Computed values

At the RPBE//rev-vdW-DF2 level, dissociation of adsorbed CH3CCH2 into CH3CCH* and H* on Si-terminated C54 TiSi2(111) shows an E_TS − E_IS, with the adsorbed reactant as initial state of 0.66 eV.
At the rev-vdW-DF2 level, the dissociation of Ru(C6H6)(chd)* into Ru(C6H6)* and chd* on Ru(10-15) (chd: 1,3-cyclohexadiene) (remark: this method missed its lab check; the barrier may be too low, as DFT didn't follow the whole path; DFT didn't follow the whole path) shows an E_TS − E_IS, with the adsorbed reactant as initial state of 0.35 eV and a transition-state energy referenced to the vapour-phase reactant of -3.73 eV.
At the optB88-vdW//rev-vdW-DF2 level, SiBrI(a) → SiI(a) + Br(a) on the Si-terminated (10-12) face of NbSi2 (remark: the same calculation in rev-vdW-DF2 missed its lab check) shows an E_TS − E_IS, with the adsorbed reactant as initial state of 0.13 eV.
According to optB88-vdW//rev-vdW-DF2, the reaction Al(acac)(CH3)* → Al(CH3)* + acac* on Al-terminated θ-CuAl2(001) (acac: acetylacetonate) (remark: the same calculation in rev-vdW-DF2 missed its lab check; the surface itself rearranges) has an E_TS − E_IS, with the adsorbed reactant as initial state of 1.22 eV.
According to r²SCAN+rVV10//rev-vdW-DF2, CH2CC(a) → CHCC(a) + H(a) on the Mo(110) facet (remark: the same calculation in rev-vdW-DF2 missed its lab check) has an E_TS − E_IS, with the adsorbed reactant as initial state of 0.53 eV.
According to RPBE//rev-vdW-DF2, the elementary step H2O* → OH* + H* at the Al/Sc-terminated (111) surface of Al3Sc has an E_TS − E_IS, with the adsorbed reactant as initial state of 0.78 eV and a transition-state energy referenced to the vapour-phase reactant of 0.36 eV.
According to r²SCAN+rVV10//rev-vdW-DF2, CH3CH(CH3)O(a) → CH3CHCH3(a) + O(a) on the Al-terminated (110) face of Al3Ti (remark: the same calculation in rev-vdW-DF2 missed its lab check; the barrier may be too low, as DFT didn't follow the whole path) has an E_TS − E_IS, with the adsorbed reactant as initial state of 0.82 eV.
According to optB88-vdW//rev-vdW-DF2, Ti(NH)I(a) → TiI(a) + NH(a), TiN(100), N/Ti termination (remark: the same calculation in rev-vdW-DF2 missed its lab check) has an E_TS − E_IS, with the adsorbed reactant as initial state of 2.51 eV.
According to rev-vdW-DF2, the reaction CH2CH* → CH2C* + H* on Ni-terminated δ-Ni2Si(100) (axes b < a < c) (remark: this method missed its lab check) has an E_TS − E_IS, with the adsorbed reactant as initial state of 0.90 eV.
According to r²SCAN+rVV10//rev-vdW-DF2, the dissociation of Al(CH3CH(CH2)CH3)2(Cp)* into Al(CH3CH(CH2)CH3)(Cp)* and CH3CH(CH2)CH3* on Al/Ni-terminated NiAl(110) (remark: the same calculation in rev-vdW-DF2 missed its lab check; the saddle has no imaginary mode on a rigid slab) has an E_TS − E_IS, with the adsorbed reactant as initial state of 0.13 eV and a transition-state energy referenced to the vapour-phase reactant of -1.17 eV.
At the rev-vdW-DF2 level, the reaction SiF2CH3* → CH3* + SiF2* on Ni/Si-terminated NiSi(111) (remark: this method missed its lab check; a stray imaginary mode, so a lower structure may lie near) shows an E_TS − E_IS, with the adsorbed reactant as initial state of 0.89 eV.
At the rev-vdW-DF2 level, the reaction Hf(N(CH3)2)4* → Hf(CH3NCH2)(N(CH3)2)3* + H* on Hf/N-terminated HfN(100) (remark: this method missed its lab check; the program warned about an electronic state; the barrier may be too low, as DFT didn't follow the whole path) shows an E_TS − E_IS, with the adsorbed reactant as initial state of 0.41 eV and a transition-state energy referenced to the vapour-phase reactant of -2.76 eV.